Calculated properties

We ran RPBE//rev-vdW-DF2 on the reaction RhCp(CO)2* → Rh(CO)2* + (Cp)* on Rh(211) (remark: this method puts whole depositions too far uphill; a bond is so stretched that an adsorbate may be little more than its pieces) and found that its reaction energy at infinite separation of the adsorbed species is -0.25 eV.
When the Zr + Sb system (two neutral atoms in free space) (lowest electronic state found, head-on collision, by centre-of-mass energy) is calculated with scalar-relativistic r2SCAN (remark: not checked against measurements; r2SCAN's free Zr atom has a configuration that isn't the lowest in CCSD(T)), the r_min(E = 1 eV) is 2.054 angstrom, the r_min(E = 3 eV) is 1.966 angstrom, the r_min(E = 10 eV) is 1.778 angstrom, the r_min(E = 30 eV) is 1.532 angstrom and the r_min(E = 100 eV) is 1.226 angstrom.